First-principles data

When the reaction Al-O + H2O → Al-OH + H-O of one molecule with one Al-O bond in a-LaAlO3 (at one 1.76 Å bond picked for a low transition state and for a low product, with the attacked Al bonded to 4 O, and the leaving O to 2 Al and 1 La at angles of 95° and 121° to the bond) is calculated with PBE0-D3(BJ) on r²SCAN+rVV10 geometries (remark: a learned potential made the glass; the attacked bond doesn't fully break), the calculated HOMO–LUMO gap of the transition-state cell at Γ is 6.04 eV and the calculated band gap Eg of the simulation cell (Γ point, product) is 6.10 eV.

When the reaction Mg-O + NH3 → Mg-NH2 + H-O of one molecule with one Mg-O bond in a-CaMgSi2O6 (a 1.97-Å bond chosen so that the product is low in energy, with 4 O on the attacked Mg and 1 Si plus 2 Mg on the leaving O at 112° and 125° to the bond) is calculated with PBE0-D3(BJ) on r²SCAN+rVV10 geometries (remark: a learned potential made the glass; the attacked bond doesn't fully break), the calculated HOMO–LUMO gap of the transition-state cell at Γ is 6.41 eV and the calculated band gap Eg of the simulation cell (Γ point, product) is 6.17 eV.

We ran PBE0-D3(BJ) on r²SCAN+rVV10 geometries on the reaction Si-Si + H2 → Si-H + H-Si of one molecule with one Si-Si bond in Si-rich a-SiN:H with 13 at.% H (Si52N56H16 model) (one 2.26 Å bond screened for low saddle-point energy, nearest neighbours 3 N plus 1 Si for the attacked Si and 3 N plus 1 Si for the leaving Si, whose remaining bonds lie 96°, 109° and 122° from this one) (remark: the glass is a bond-switching model) and found that its calculated band gap at Γ of the host cell before the molecule is added is 3.99 eV, its calculated Γ-point band gap of the supercell in the pre-reaction complex is 3.99 eV and its calculated band gap Eg of the simulation cell (Γ point, product) is 4.00 eV.

We ran PBE0-D3(BJ) on r²SCAN+rVV10 geometries on the reaction Hf-N + H2 → Hf-H + H-N of one molecule with one Hf-N bond in a-Hf2Si2O5N2 (one bond chosen as representative, 2.46 Å long, coordination 5 O + 3 N at the attacked Hf and 1 Si + 3 Hf at the leaving N, angles to the bond at that N 94°, 94°, 127°) (remark: a learned potential made the glass; a higher saddle may lie on the way) and found that its calculated HOMO–LUMO gap of the transition-state cell at Γ is 5.00 eV.

We ran PBE0-D3(BJ) on r²SCAN+rVV10 geometries on the reaction Al-O + H2 → Al-H + H-O of one molecule with one Al-O bond in a-Zr2Al2O7 (at one 1.81 Å bond of the attacked AlO5 unit, selected for low transition-state energy, the leaving O bound to 1 Al and 2 Zr at 101° and 125° from the bond) (remark: a learned potential made the glass; the attacked bond doesn't fully break) and found that its calculated HOMO–LUMO gap of the transition-state cell at Γ is 5.20 eV and its calculated band gap Eg of the simulation cell (Γ point, product) is 5.04 eV.

When the reaction Si-O + CH3OH → Si-OCH3 + H-O of one molecule with one Si-O bond in a-La2Si2O7 (at one 1.62 Å bond of the attacked SiO4 unit, selected for low transition-state energy, the leaving O bound to 1 Si and 2 La at 85° and 125° from the bond) is calculated with PBE0-D3(BJ) on r²SCAN+rVV10 geometries (remark: a learned potential made the glass), the calculated band gap at Γ of the host cell before the molecule is added is 6.68 eV, the calculated Γ-point band gap of the supercell in the pre-reaction complex is 6.82 eV, the calculated HOMO–LUMO gap of the transition-state cell at Γ is 6.85 eV and the calculated band gap Eg of the simulation cell (Γ point, product) is 6.65 eV.

We ran PBE0-D3(BJ) on r²SCAN+rVV10 geometries on the reaction W-O + H2S → W-SH + H-O of one molecule with one W-O bond in a-WO3 (a single typical 1.93 Å bond between the attacked W (bound to 6 O) and the leaving O (bound to 2 W, bond angle 109°)) (remark: a learned potential made the glass; its cells are open ones, with large voids) and found that its calculated band gap at Γ of the host cell before the molecule is added is 4.51 eV and its calculated Γ-point band gap of the supercell in the pre-reaction complex is 2.35 eV.

We ran r²SCAN+rVV10 on the reaction Mg-O + NH3 → Mg-NH2 + H-O of one molecule with one Mg-O bond in a-MgSiO3 (one Mg–O bond (1.97 Å, chosen for a low saddle-point energy), Mg under attack 4-fold coordinated by O, leaving O shared by 1 Si and 2 Mg at 91° and 141° to the bond) (remark: a learned potential made the glass; the attacked bond doesn't fully break) and found that its calculated HOMO–LUMO gap of the transition-state cell at Γ is 4.12 eV and its calculated band gap Eg of the simulation cell (Γ point, product) is 4.10 eV.

When the reaction Ge-O + NH3 → Ge-NH2 + H-O of one molecule with one Ge-O bond in amorphous GeO2 (at one 1.75 Å bond picked for a low transition state, with the attacked Ge bonded to 4 O, and the leaving O to 2 Ge at an angle of 160° to the bond) is calculated with PBE0-D3(BJ) on r²SCAN+rVV10 geometries (remark: a learned potential made the glass; the product is barely a minimum), the calculated HOMO–LUMO gap of the transition-state cell at Γ is 5.50 eV and the calculated band gap Eg of the simulation cell (Γ point, product) is 5.45 eV.

We ran PBE0-D3(BJ) on r²SCAN+rVV10 geometries on the reaction Nb-O + HBr → Nb-Br + H-O of one molecule with one Nb-O bond in amorphous Nb2O5 (at one 1.91 Å bond picked as typical, with the attacked Nb bonded to 5 O, and the leaving O to 2 Nb at an angle of 151° to the bond) (remark: a learned potential made the glass; the molecule splits at another bond first; the attacked bond doesn't fully break) and found that its calculated band gap Eg of the simulation cell (Γ point, product) is 4.84 eV.

When the reaction Ti-O + NH3 → Ti-NH2 + H-O of one molecule with one Ti-O bond in a-SrTiO3 (at one 1.98 Å bond picked for a low transition state and for a low product, with the attacked Ti bonded to 5 O, and the leaving O to 3 Ti and 1 Sr at angles of 96°, 107° and 156° to the bond) is calculated with r²SCAN+rVV10 (remark: a learned potential made the glass; the attacked bond doesn't fully break), the calculated HOMO–LUMO gap of the transition-state cell at Γ is 3.52 eV and the calculated band gap Eg of the simulation cell (Γ point, product) is 3.53 eV.

When the reaction Si-O + NH3 → Si-NH2 + H-O of one molecule with one Si-O bond in amorphous Y2Si2O7 (at one 1.64 Å bond picked as typical, with the attacked Si bonded to 4 O, and the leaving O to 1 Si and 2 Y at angles of 121° and 128° to the bond) is calculated with r²SCAN+rVV10 (remark: a learned potential made the glass; the highest of 4 saddles; the H passes by way of another atom; a higher saddle may lie on the way), the calculated HOMO–LUMO gap of the transition-state cell at Γ is 4.56 eV.